DFT results

amorphous InGaZnO4 of low density (5.53 g/cm³), O atom (bonded to 1 In, 1 Ga and 2 Zn; to 2 In, 1 Ga and 1 Zn without the defect; 3.43 Å from the defect) at an O vacancy (charge +2; the missing O was bonded to 1 In, 1 Ga and 1 Zn; nearest metals Ga at 2.0 Å, Zn at 2.1 Å, In at 2.3 Å, Ga at 2.6 Å and Ga at 3.3 Å)
functional: r2SCAN
remark: not checked against measurements; a learned potential made the glass; includes a lasting rearrangement of the glass; without the cell's charged background, about 0.2 eV higher per unit of positive charge; with the core hole its sign may differ
O 1s binding energy shift in the initial-state approximation, relative to the O mean in the pristine film: 0.28 eV
defect-induced initial-state shift in the O 1s binding energy of the same atom: 0.00 eV